When Pt on La's site in cubic La2O3 (Ia-3) (on the 24d site with 6 O neighbours at a mean 2.45 Å, with the pure elements as reservoirs) is calculated with r2SCAN with HSE06 band edges (remark: not checked against measurements), the formation energy with Fermi level in mid gap is 9.12 eV and the most stable charge with Fermi level in mid gap is -1 e.